Simulation summary

Calculations on holes in CsCdAuS2 (space group Cmme) with HSE06 + spin-orbit coupling yield a highest power factor over relaxation time (300 K) of 12 ×10¹⁰ W/(m K² s), a highest power factor over relaxation time (600 K) of 26 ×10¹⁰ W/(m K² s) and a highest power factor over relaxation time (900 K) of 36 ×10¹⁰ W/(m K² s).